Calculated properties

Formula & Symmetry & Case & Functional & Near-Fermi-level density of states (DOS, window half-width ≈ 0.4 eV) [states/eV per atom] \\
\hline
As1 Sc3 Te1 & P2₁/m, monoclinic & lanthanum on the scandium site (12-fold site), 1 of 18 replaced & r2SCAN & 0.762 \\
Al1 La2 Pd3 Si4 & P-4m2, tetragonal & - & HSE06 & 0.277 \\